Computed values

When the (010) surface of α-zirconium monosilicide (Pnma) (3.8 Å slab) is calculated with DFT-PBE, the density of states within about 0.2 eV of the Fermi energy is 0.620 states/eV per atom.
When neutral V_Se in a sheet of hafnium diselenide (periodic cell with 36 atoms) is calculated with DFT (LDA), the vacuum work function is 5.05 eV.
When the (110) surface of chalcopyrite silver gallium selenide (8.6 Å slab) is calculated with AM05, the E_vac − E_VBM is 5.63 eV.
When the (100) surface of Li2PbGeS4 (I-42m) (6.5 Å film) is calculated with DFT-PBEsol, the conduction band minimum below the vacuum level is 4.27 eV.
We ran DFT (r2SCAN) on the (101) surface of tetragonal P4Ta (P4/mmm) (5.4 Å slab) and found that its density of states within about 0.2 eV of the Fermi energy is 0.377 states/eV per atom.
When a freestanding sheet of trigonal GaInSe2 (P-3m1) (1 monolayer) is calculated with r2SCAN+D3(BJ) (remark: doubtful), the E_vac − E_VBM is 6.30 eV.
When Al4Ga3P5As2 (R3m) is calculated with DFT-PBEsol, the unit cell dimension a is 3.904 Å and the lattice constant c is 66.87 Å.
When neutral Pt_Ti in trigonal Pt3Se10Ti2 (P-3m1) (periodic cell with 45 atoms) is calculated with PBE+D3(BJ), the mean outward relaxation of the nearest neighbours around the defect is -0.022 Å and the maximum host-atom displacement is 0.040 Å.
When a sheet of PbBrI (R3m) (1 layer) is calculated with vdW-DF-cx (remark: doubtful), the E_vac − E_VBM is 6.43 eV.
We ran DFT (r2SCAN) on In_Sn in Heusler MnNi2Sn (Fm-3m) (25% In doping) and found that its density of states within about 0.4 eV of the Fermi energy is 0.585 states/eV per atom, its spin polarization near the Fermi level is -33.45 %, its total spin magnetic moment of the cell is 17.91 μB and its maximum local spin moment is 3.890 μB.
We ran DFT-PBEsol on the (010) surface of orthorhombic PtRu5 (Pmmn) (12.9 Å slab) and found that its vacuum work function is 5.29 eV.
When neutral Al_Ga (next to 4 As) in rhombohedral AlAs4Ga5P2 (R3) (periodic cell with 24 atoms) is calculated with HSE06@PBE, the theoretical largest gap near EF is 1.673 eV and the theoretical HOMO-LUMO energy gap ΔEHL is 1.673 eV.
We ran DFT-PBEsol on the (100) surface of tetragonal hafnium oxide (P4_2/nmc) (10.7 Å slab) and found that its conduction band minimum below the vacuum level is 1.93 eV. Measurements on HfO2 (phase not stated) find an electron affinity of 2.5 eV.
We ran DFT (r2SCAN) on Hg_B in orthorhombic BGaNP (Pmn2_1) (substitution level 1/8) and found that its theoretical largest gap near EF is 0.724 eV and its theoretical HOMO-LUMO energy gap ΔEHL is 0.000 eV.
When the (11-20) surface of Li2ClBr (P3m1) (8.0 Å film) is calculated with DFT-PBEsol, the surface energy γ is 0.20 J/m^2.
When orthorhombic HfO16Ti6Zr (Pmmm) is calculated with LDA+U, the reciprocal of the direction-averaged inverse hole effective mass is 1.938 m₀.
We ran PET-OMat-S (machine-learned potential) on Ba_Sr in orthorhombic B4S7Sr (Pmn2_1) (substitution level 1/4) and found that its substitutional energy is -0.22 eV.
We ran DFT-PBEsol on the (010) surface of orthorhombic N5NbTi2Zr2 (Immm) (8.8 Å slab) and found that its density of states within about 0.2 eV of the Fermi energy is 0.400 states/eV per atom.
We ran hybrid DFT (HSE06) on the (11-20) surface of rhombohedral AuCu3OS (R3m) (13.1 Å slab) and found that its E_vac − E_VBM is 5.95 eV.
When the (11-20) surface of MgScGaO4 (R3m) (6.6 Å film) is calculated with DFT-PBEsol, the mean NN distance is 1.924 Å, the slab thickness between the outermost nuclei is 5.294 Å and the separation of the closest pair of atoms is 1.851 Å.
We ran DFT-PBEsol on the (11-20) surface of AuAsTe2 (P3m1) (9.4 Å film) and found that its vacuum work function is 4.53 eV.
We ran HSE06@PBE on a freestanding sheet of monoclinic GeO2Pb (Pc) (2 layers thick) and found that its theoretical Eg^dir is 3.412 eV.
When Dy2TaNbO8 (P2) is calculated with DFT-PBEsol, the maximum local spin moment is 4.859 μB.
We ran PET-OMat-S (machine-learned potential) on tetragonal As2CoKMn (I-4m2) and found that its stiffness matrix element C44 is 20.40 GPa.